{"formula": "LaOs2Si2", "sg": "I4/mmm", "case": "r2SCAN structure", "xc": "r2SCAN + Boltzmann transport with a constant mean free path", "remark": "not checked against measurements", "orbital contribution to the transverse MR ratio (3-axis avg., B·λ = 100 T·nm) [%]": 0.74, "orbital contribution to the transverse MR ratio (3-axis avg., B·λ = 1000 T·nm) [%]": 21, "orbital Δρ∥/ρ0 averaged over three axes at Bℓ = 100 T·nm [%]": 0.24, "orbital Δρ∥/ρ0 averaged over three axes at Bℓ = 1000 T·nm [%]": 3.9}
{"formula": "nickel zinc germanide (Ni₂ZnGe)", "sg": "Fm3̄m", "case": "r²SCAN geometry", "xc": "r2SCAN + Boltzmann transport with a constant mean free path", "remark": "not checked against measurements", "orbital contribution to the transverse MR ratio (3-axis avg., B·λ = 100 T·nm) [%]": 0.47, "orbital contribution to the transverse MR ratio (3-axis avg., B·λ = 1000 T·nm) [%]": 15, "orbital Δρ∥/ρ0 averaged over three axes at Bℓ = 100 T·nm [%]": 0.13, "orbital Δρ∥/ρ0 averaged over three axes at Bℓ = 1000 T·nm [%]": 5.5}
{"formula": "Zr-Ni-In compound Zr₂Ni₂In", "sg": "P4/mbm", "case": "r²SCAN geometry", "xc": "r2SCAN + Boltzmann transport with a constant mean free path", "remark": "not checked against measurements", "orbital contribution to the transverse MR ratio (3-axis avg., B·λ = 100 T·nm) [%]": 1.3, "orbital contribution to the transverse MR ratio (3-axis avg., B·λ = 1000 T·nm) [%]": 31, "orbital Δρ∥/ρ0 averaged over three axes at Bℓ = 100 T·nm [%]": 0.81, "orbital Δρ∥/ρ0 averaged over three axes at Bℓ = 1000 T·nm [%]": 20}
{"formula": "Lu-Au-In compound Lu₂Au₂In", "sg": "P4/mbm", "case": "r²SCAN geometry", "xc": "r2SCAN + Boltzmann transport with a constant mean free path", "remark": "not checked against measurements", "orbital contribution to the transverse MR ratio (3-axis avg., B·λ = 100 T·nm) [%]": 3.2, "orbital contribution to the transverse MR ratio (3-axis avg., B·λ = 1000 T·nm) [%]": 64, "orbital Δρ∥/ρ0 averaged over three axes at Bℓ = 100 T·nm [%]": 2.1, "orbital Δρ∥/ρ0 averaged over three axes at Bℓ = 1000 T·nm [%]": 28}
{"formula": "HfMo2", "sg": "Fd-3m", "case": "r2SCAN structure", "xc": "LAK + Boltzmann transport with a constant mean free path", "remark": "not checked against measurements", "orbital contribution to the transverse MR ratio (3-axis avg., B·λ = 100 T·nm) [%]": 0.51, "orbital contribution to the transverse MR ratio (3-axis avg., B·λ = 1000 T·nm) [%]": 24, "orbital Δρ∥/ρ0 averaged over three axes at Bℓ = 100 T·nm [%]": 0.099, "orbital Δρ∥/ρ0 averaged over three axes at Bℓ = 1000 T·nm [%]": 3.4}
{"formula": "nickel zinc antimonide (NiZnSb)", "sg": "F4̄3m", "case": "r²SCAN geometry", "xc": "r2SCAN + Boltzmann transport with a constant mean free path", "remark": "not checked against measurements", "orbital contribution to the transverse MR ratio (3-axis avg., B·λ = 100 T·nm) [%]": 0.61, "orbital contribution to the transverse MR ratio (3-axis avg., B·λ = 1000 T·nm) [%]": 19, "orbital Δρ∥/ρ0 averaged over three axes at Bℓ = 100 T·nm [%]": 0.60, "orbital Δρ∥/ρ0 averaged over three axes at Bℓ = 1000 T·nm [%]": 16}
{"formula": "yttrium copper antimonide (YCuSb₂)", "sg": "P4/nmm", "case": "r²SCAN geometry", "xc": "r2SCAN + Boltzmann transport with a constant mean free path", "remark": "not checked against measurements", "orbital contribution to the transverse MR ratio (3-axis avg., B·λ = 100 T·nm) [%]": 2.2, "orbital contribution to the transverse MR ratio (3-axis avg., B·λ = 1000 T·nm) [%]": 62, "orbital Δρ∥/ρ0 averaged over three axes at Bℓ = 100 T·nm [%]": 1.5, "orbital Δρ∥/ρ0 averaged over three axes at Bℓ = 1000 T·nm [%]": 28}
{"formula": "PdAl", "sg": "P213", "case": "r2SCAN structure", "xc": "r2SCAN + Boltzmann transport with a constant mean free path", "remark": "not checked against measurements", "orbital contribution to the transverse MR ratio (3-axis avg., B·λ = 100 T·nm) [%]": 1.7, "orbital contribution to the transverse MR ratio (3-axis avg., B·λ = 1000 T·nm) [%]": 64, "orbital Δρ∥/ρ0 averaged over three axes at Bℓ = 100 T·nm [%]": 0.62, "orbital Δρ∥/ρ0 averaged over three axes at Bℓ = 1000 T·nm [%]": 15}
{"formula": "Ti₂SnC MAX phase", "case": "r²SCAN geometry", "xc": "PBEsol + Boltzmann transport with a constant mean free path", "remark": "not checked against measurements", "orbital contribution to the transverse MR ratio (3-axis avg., B·λ = 100 T·nm) [%]": 0.54, "orbital contribution to the transverse MR ratio (3-axis avg., B·λ = 1000 T·nm) [%]": 22, "orbital Δρ∥/ρ0 averaged over three axes at Bℓ = 100 T·nm [%]": 0.25, "orbital Δρ∥/ρ0 averaged over three axes at Bℓ = 1000 T·nm [%]": 6.5}
{"formula": "La-Rh compound La₇Rh₃", "sg": "P6₃mc", "case": "r²SCAN geometry", "xc": "r2SCAN with spin–orbit coupling + Boltzmann transport with a constant mean free path", "remark": "not checked against measurements", "orbital contribution to the transverse MR ratio (3-axis avg., B·λ = 100 T·nm) [%]": 6.6, "orbital contribution to the transverse MR ratio (3-axis avg., B·λ = 1000 T·nm) [%]": 140, "orbital Δρ∥/ρ0 averaged over three axes at Bℓ = 100 T·nm [%]": 2.5, "orbital Δρ∥/ρ0 averaged over three axes at Bℓ = 1000 T·nm [%]": 35}
{"formula": "tetra-auricupride (CuAu)", "case": "r²SCAN geometry", "xc": "PBEsol + Boltzmann transport with a constant mean free path", "remark": "not checked against measurements; the lattice has imaginary phonons at 295 K in one or more functionals", "orbital contribution to the transverse MR ratio (3-axis avg., B·λ = 100 T·nm) [%]": 0.93, "orbital contribution to the transverse MR ratio (3-axis avg., B·λ = 1000 T·nm) [%]": 21, "orbital Δρ∥/ρ0 averaged over three axes at Bℓ = 100 T·nm [%]": 0.11, "orbital Δρ∥/ρ0 averaged over three axes at Bℓ = 1000 T·nm [%]": 1.9}
{"formula": "Mo5As4", "sg": "I4/m", "case": "r2SCAN structure", "xc": "LAK + Boltzmann transport with a constant mean free path", "remark": "not checked against measurements", "orbital contribution to the transverse MR ratio (3-axis avg., B·λ = 100 T·nm) [%]": 1.2, "orbital contribution to the transverse MR ratio (3-axis avg., B·λ = 1000 T·nm) [%]": 29, "orbital Δρ∥/ρ0 averaged over three axes at Bℓ = 100 T·nm [%]": 0.69, "orbital Δρ∥/ρ0 averaged over three axes at Bℓ = 1000 T·nm [%]": 21}
{"formula": "Ca3Ga5", "sg": "Cmcm", "case": "r2SCAN structure, axes a < b < c", "xc": "LAK + Boltzmann transport with a constant mean free path", "remark": "not checked against measurements", "orbital contribution to the transverse MR ratio (3-axis avg., B·λ = 100 T·nm) [%]": 1.9, "orbital contribution to the transverse MR ratio (3-axis avg., B·λ = 1000 T·nm) [%]": 56, "orbital Δρ∥/ρ0 averaged over three axes at Bℓ = 100 T·nm [%]": 0.68, "orbital Δρ∥/ρ0 averaged over three axes at Bℓ = 1000 T·nm [%]": 12}
{"formula": "LaCu2Ge2", "sg": "I4/mmm", "case": "r2SCAN structure", "xc": "r2SCAN + Boltzmann transport with a constant mean free path", "remark": "not checked against measurements", "orbital contribution to the transverse MR ratio (3-axis avg., B·λ = 100 T·nm) [%]": 0.96, "orbital contribution to the transverse MR ratio (3-axis avg., B·λ = 1000 T·nm) [%]": 29, "orbital Δρ∥/ρ0 averaged over three axes at Bℓ = 100 T·nm [%]": 0.56, "orbital Δρ∥/ρ0 averaged over three axes at Bℓ = 1000 T·nm [%]": 18}
{"formula": "lutetium nickel silicide (LuNi₂Si₂)", "sg": "I4/mmm", "case": "r²SCAN geometry", "xc": "r2SCAN with spin–orbit coupling + Boltzmann transport with a constant mean free path", "remark": "not checked against measurements", "orbital contribution to the transverse MR ratio (3-axis avg., B·λ = 100 T·nm) [%]": 0.76, "orbital contribution to the transverse MR ratio (3-axis avg., B·λ = 1000 T·nm) [%]": 23, "orbital Δρ∥/ρ0 averaged over three axes at Bℓ = 100 T·nm [%]": 0.38, "orbital Δρ∥/ρ0 averaged over three axes at Bℓ = 1000 T·nm [%]": 11}
{"formula": "Sr-Pd-Al compound Sr₂Pd₂Al", "sg": "Fdd2", "case": "r2SCAN-optimized geometry with lattice parameters c < a < b", "xc": "r2SCAN with spin–orbit coupling + Boltzmann transport with a constant mean free path", "remark": "not checked against measurements", "orbital contribution to the transverse MR ratio (3-axis avg., B·λ = 100 T·nm) [%]": 3.0, "orbital contribution to the transverse MR ratio (3-axis avg., B·λ = 1000 T·nm) [%]": 75, "orbital Δρ∥/ρ0 averaged over three axes at Bℓ = 100 T·nm [%]": 1.1, "orbital Δρ∥/ρ0 averaged over three axes at Bℓ = 1000 T·nm [%]": 18}
{"formula": "strontium osmium phosphide (SrOs₂P₂)", "sg": "I4/mmm", "case": "r²SCAN geometry", "xc": "LAK + Boltzmann transport with a constant mean free path", "remark": "not checked against measurements", "orbital contribution to the transverse MR ratio (3-axis avg., B·λ = 100 T·nm) [%]": 0.39, "orbital contribution to the transverse MR ratio (3-axis avg., B·λ = 1000 T·nm) [%]": 23, "orbital Δρ∥/ρ0 averaged over three axes at Bℓ = 100 T·nm [%]": 0.048, "orbital Δρ∥/ρ0 averaged over three axes at Bℓ = 1000 T·nm [%]": 1.9}
{"formula": "cubic SiP₂", "case": "r²SCAN geometry", "xc": "PBEsol + Boltzmann transport with a constant mean free path", "remark": "not checked against measurements", "orbital contribution to the transverse MR ratio (3-axis avg., B·λ = 100 T·nm) [%]": 1.2, "orbital contribution to the transverse MR ratio (3-axis avg., B·λ = 1000 T·nm) [%]": 69, "orbital Δρ∥/ρ0 averaged over three axes at Bℓ = 100 T·nm [%]": 0.34, "orbital Δρ∥/ρ0 averaged over three axes at Bℓ = 1000 T·nm [%]": 5.3}
{"formula": "chalcopyrite TlCuSe₂", "case": "r²SCAN geometry", "xc": "HSE06 + Boltzmann transport with a constant mean free path", "remark": "not checked against measurements; its Fermi surface is small, so slight doping could change this greatly; it has a gap, or nearly one, in some functional, so may be no metal", "orbital contribution to the transverse MR ratio (3-axis avg., B·λ = 100 T·nm) [%]": 9.8, "orbital contribution to the transverse MR ratio (3-axis avg., B·λ = 1000 T·nm) [%]": 500, "orbital Δρ∥/ρ0 averaged over three axes at Bℓ = 100 T·nm [%]": 0.94, "orbital Δρ∥/ρ0 averaged over three axes at Bℓ = 1000 T·nm [%]": 7.3}
{"formula": "Ca3Pd", "sg": "Pnma", "case": "r2SCAN structure, axes c < a < b", "xc": "PBEsol + Boltzmann transport with a constant mean free path", "remark": "not checked against measurements", "orbital contribution to the transverse MR ratio (3-axis avg., B·λ = 100 T·nm) [%]": 5.5, "orbital contribution to the transverse MR ratio (3-axis avg., B·λ = 1000 T·nm) [%]": 120, "orbital Δρ∥/ρ0 averaged over three axes at Bℓ = 100 T·nm [%]": 3.0, "orbital Δρ∥/ρ0 averaged over three axes at Bℓ = 1000 T·nm [%]": 44}
{"formula": "Nb6Zn7", "sg": "R-3m", "case": "r2SCAN structure", "xc": "r2SCAN + Boltzmann transport with a constant mean free path", "remark": "not checked against measurements", "orbital contribution to the transverse MR ratio (3-axis avg., B·λ = 100 T·nm) [%]": 5.3, "orbital contribution to the transverse MR ratio (3-axis avg., B·λ = 1000 T·nm) [%]": 130, "orbital Δρ∥/ρ0 averaged over three axes at Bℓ = 100 T·nm [%]": 2.6, "orbital Δρ∥/ρ0 averaged over three axes at Bℓ = 1000 T·nm [%]": 36}
{"formula": "VRh", "sg": "P4/mmm", "case": "r2SCAN structure", "xc": "PBEsol + Boltzmann transport with a constant mean free path", "remark": "not checked against measurements; the lattice has imaginary phonons at 295 K in one or more functionals", "orbital contribution to the transverse MR ratio (3-axis avg., B·λ = 100 T·nm) [%]": 0.44, "orbital contribution to the transverse MR ratio (3-axis avg., B·λ = 1000 T·nm) [%]": 11, "orbital Δρ∥/ρ0 averaged over three axes at Bℓ = 100 T·nm [%]": 0.18, "orbital Δρ∥/ρ0 averaged over three axes at Bℓ = 1000 T·nm [%]": 5.1}
{"formula": "Sc-Ni-Sn compound ScNiSn", "sg": "P6̄2m", "case": "r²SCAN geometry", "xc": "r2SCAN + Boltzmann transport with a constant mean free path", "remark": "not checked against measurements", "orbital contribution to the transverse MR ratio (3-axis avg., B·λ = 100 T·nm) [%]": 1.5, "orbital contribution to the transverse MR ratio (3-axis avg., B·λ = 1000 T·nm) [%]": 53, "orbital Δρ∥/ρ0 averaged over three axes at Bℓ = 100 T·nm [%]": 0.64, "orbital Δρ∥/ρ0 averaged over three axes at Bℓ = 1000 T·nm [%]": 22}
{"formula": "sodium palladium hydride (Na₂PdH₂)", "sg": "I4/mmm", "case": "r²SCAN geometry", "xc": "LAK + Boltzmann transport with a constant mean free path", "remark": "not checked against measurements", "orbital contribution to the transverse MR ratio (3-axis avg., B·λ = 100 T·nm) [%]": 3.0, "orbital contribution to the transverse MR ratio (3-axis avg., B·λ = 1000 T·nm) [%]": 140, "orbital Δρ∥/ρ0 averaged over three axes at Bℓ = 100 T·nm [%]": 1.0, "orbital Δρ∥/ρ0 averaged over three axes at Bℓ = 1000 T·nm [%]": 8.9}
{"formula": "CoPdP", "sg": "P4/nmm", "case": "r2SCAN structure", "xc": "r2SCAN with spin–orbit coupling + Boltzmann transport with a constant mean free path", "remark": "not checked against measurements", "orbital contribution to the transverse MR ratio (3-axis avg., B·λ = 100 T·nm) [%]": 2.2, "orbital contribution to the transverse MR ratio (3-axis avg., B·λ = 1000 T·nm) [%]": 77, "orbital Δρ∥/ρ0 averaged over three axes at Bℓ = 100 T·nm [%]": 1.5, "orbital Δρ∥/ρ0 averaged over three axes at Bℓ = 1000 T·nm [%]": 42}
{"formula": "La-Mg-Cu compound LaMgCu₂", "sg": "P6₃/mmc", "case": "r²SCAN geometry", "xc": "PBEsol + Boltzmann transport with a constant mean free path", "remark": "not checked against measurements", "orbital contribution to the transverse MR ratio (3-axis avg., B·λ = 100 T·nm) [%]": 1.1, "orbital contribution to the transverse MR ratio (3-axis avg., B·λ = 1000 T·nm) [%]": 30, "orbital Δρ∥/ρ0 averaged over three axes at Bℓ = 100 T·nm [%]": 0.41, "orbital Δρ∥/ρ0 averaged over three axes at Bℓ = 1000 T·nm [%]": 9.7}
{"formula": "Sc-Ag-Sn compound ScAgSn", "sg": "P6̄2m", "case": "r²SCAN geometry", "xc": "PBEsol + Boltzmann transport with a constant mean free path", "remark": "not checked against measurements", "orbital contribution to the transverse MR ratio (3-axis avg., B·λ = 100 T·nm) [%]": 1.5, "orbital contribution to the transverse MR ratio (3-axis avg., B·λ = 1000 T·nm) [%]": 56, "orbital Δρ∥/ρ0 averaged over three axes at Bℓ = 100 T·nm [%]": 0.53, "orbital Δρ∥/ρ0 averaged over three axes at Bℓ = 1000 T·nm [%]": 12}
{"formula": "tantalum chromium boride (Ta₂CrB₂)", "sg": "P4/mbm", "case": "r²SCAN geometry", "xc": "r2SCAN + Boltzmann transport with a constant mean free path", "remark": "not checked against measurements", "orbital contribution to the transverse MR ratio (3-axis avg., B·λ = 100 T·nm) [%]": 2.5, "orbital contribution to the transverse MR ratio (3-axis avg., B·λ = 1000 T·nm) [%]": 76, "orbital Δρ∥/ρ0 averaged over three axes at Bℓ = 100 T·nm [%]": 1.1, "orbital Δρ∥/ρ0 averaged over three axes at Bℓ = 1000 T·nm [%]": 15}
{"formula": "PtPb3Bi", "sg": "P42/mnm", "case": "r2SCAN structure", "xc": "LAK + Boltzmann transport with a constant mean free path", "remark": "not checked against measurements; without dispersion, so weakly bound layers or chains may lie too far apart", "orbital contribution to the transverse MR ratio (3-axis avg., B·λ = 100 T·nm) [%]": 6.0, "orbital contribution to the transverse MR ratio (3-axis avg., B·λ = 1000 T·nm) [%]": 100, "orbital Δρ∥/ρ0 averaged over three axes at Bℓ = 100 T·nm [%]": 2.9, "orbital Δρ∥/ρ0 averaged over three axes at Bℓ = 1000 T·nm [%]": 36}
{"formula": "silver molybdenum selenide (AgMo₆Se₈)", "sg": "R3̄", "case": "r²SCAN geometry", "xc": "LAK + Boltzmann transport with a constant mean free path", "remark": "not checked against measurements", "orbital contribution to the transverse MR ratio (3-axis avg., B·λ = 100 T·nm) [%]": 1.5, "orbital contribution to the transverse MR ratio (3-axis avg., B·λ = 1000 T·nm) [%]": 51, "orbital Δρ∥/ρ0 averaged over three axes at Bℓ = 100 T·nm [%]": 0.97, "orbital Δρ∥/ρ0 averaged over three axes at Bℓ = 1000 T·nm [%]": 25}
{"formula": "tungsten phosphide (WP₂)", "sg": "C2/m", "case": "r2SCAN-relaxed structure, b < c < a", "xc": "r2SCAN + Boltzmann transport with a constant mean free path", "remark": "not checked against measurements", "orbital contribution to the transverse MR ratio (3-axis avg., B·λ = 100 T·nm) [%]": 1.0, "orbital contribution to the transverse MR ratio (3-axis avg., B·λ = 1000 T·nm) [%]": 48, "orbital Δρ∥/ρ0 averaged over three axes at Bℓ = 100 T·nm [%]": 0.45, "orbital Δρ∥/ρ0 averaged over three axes at Bℓ = 1000 T·nm [%]": 14}
{"formula": "nickel indium nitride (Ni₃InN)", "sg": "Pm3̄m", "case": "r²SCAN geometry", "xc": "r2SCAN + Boltzmann transport with a constant mean free path", "remark": "not checked against measurements", "orbital contribution to the transverse MR ratio (3-axis avg., B·λ = 100 T·nm) [%]": 0.92, "orbital contribution to the transverse MR ratio (3-axis avg., B·λ = 1000 T·nm) [%]": 54, "orbital Δρ∥/ρ0 averaged over three axes at Bℓ = 100 T·nm [%]": 0.40, "orbital Δρ∥/ρ0 averaged over three axes at Bℓ = 1000 T·nm [%]": 6.6}